Calculated properties

compound & case & method & remark & result \\
\hline
Ge-Si bond oxidation of the SiGe model cluster GeH(SiH3)(OH)-SiH3 by aqueous peroxyacetic acid/HF & nonconcerted oxidation, 3 additional explicit H₂O, 1 M preformed etchant complex & r²SCAN-D4/SMD//B3LYP-D4 & this method missed its lab check & Gibbs energy of the reactant complex relative to the separated reactants (25 °C) 18.3 kJ/mol; Gibbs energy of the first transition state relative to the separated reactants (Si-O forms and 3 H transfers, 25 °C) 54.7 kJ/mol; Gibbs energy of the intermediate relative to the separated reactants (with the bond whole, 25 °C) 51.1 kJ/mol; Gibbs energy of the second transition state relative to the separated reactants (Ge-O forms, Ge-Si breaks, O-O breaks and 3 H transfers, 25 °C) 38.7 kJ/mol; Gibbs energy of the product complex relative to the separated reactants (25 °C) -426.3 kJ/mol \\
earliest transition state on the aqueous OH⁻ + N(CH3)4⁺ reaction path that cleaves the Si-N bond of the silicon nitride cluster Si(NH2)F2-N(SiH3)2 & 3 further explicit waters, etchant at 1 mol/L, its parts already together, associative path; at this point: Si-O forms and H transfer & ωB97M-V/SMD//B3LYP-D4 & - & Si-N Wiberg bond order (bond to the leaving group) 0.78; intrinsic atomic orbital charge on the central Si 1.92 e; intrinsic atomic orbital charge on the leaving N -1.34 e; Si-O Wiberg bond order (forming bond) 0.06 \\